Computed values

PBE0 run on yttrium orthoscandate (YScO₃) (R3, rhombohedral), substitutional Pb impurity at the Sc site (site 2 of 2), 1/8 substitution finished: calculated maximum bandgap in the neighbourhood of the Fermi energy = 3.208 eV, calculated electronic gap between occupied and empty levels = 2.019 eV, net spin magnetisation per cell = 1 μ_B, highest spin magnetic moment among all atomic sites = 0.188 μ_B [measured: YScO3 (amorphous): band gap 6.0 eV (film)]
PBEsol run on Cu₂Ag₃(101) surface (P4/nmm, tetragonal), 8.4 Å slab finished: DOS within ~0.2 eV of EF = 0.322 states/eV per atom